Simulation summary

N4 Nd2 Ta1 Y1 (C2/c, #15) by DFT (r2SCAN) (remark: 4f moments left out) → magnetic moment per atom 0.00 μB per atom
As2 Cd1 K6 Se1 (R3̄m, #166) by r²SCAN+rVV10 → magnetic moment per atom 0.00 μB per atom
Pd2 Ra3 (P6₃/mmc, #194) by DFT (r2SCAN) → magnetic moment per atom 0.00 μB per atom
Cu4 Pd10 Ta1 (I4/m, #87) by DFT (r2SCAN) → magnetic moment per atom 0.00 μB per atom
Al2 Au2 Pr1 (P4/nmm, #129) by DFT (r2SCAN) (remark: 4f moments left out) → magnetic moment per atom 0.00 μB per atom
CdI2 (P42/nmc) by r²SCAN+D4 → magnetic moment per atom 0.00 μB per atom
Be3 Te4 Zn1 (I4̄2m, #121) by DFT (r2SCAN) → magnetic moment per atom 0.00 μB per atom
As4 Cs20 F8 S15 Te1 (Cm, #8) by HSEsol → magnetic moment per atom 0.00 μB per atom
Al1 Cd2 Li1 Te4 (I4̄2m, #121) by hybrid DFT (HSE06) → magnetic moment per atom 0.00 μB per atom
Cu8RuV7O32 (Cmm2) by r²SCAN+U+rVV10 (remark: the magnetic order is undecided) → magnetic moment per atom 0.06 μB per atom
Mn1 O6 Ti3 (P1, #1) by r²SCAN+U (remark: the magnetic order is undecided) → magnetic moment per atom 0.30 μB per atom
Ba7 Bi1 Cu4 Ir4 O24 (P1, #1) by r²SCAN+U (remark: the magnetic order is undecided) → magnetic moment per atom 0.00 μB per atom
Hf1 Li2 O6 W1 (R3, #146) by r²SCAN+U → magnetic moment per atom 0.00 μB per atom
N3 Re1 Ta4 (P6̄m2, #187) by DFT (r2SCAN) → magnetic moment per atom 0.00 μB per atom
Ni4GeAs3 (P63/mmc) by DFT (r2SCAN) → magnetic moment per atom 0.00 μB per atom
Os3 P8 Ru1 (P2/m, #10) by DFT (r2SCAN) → magnetic moment per atom 0.00 μB per atom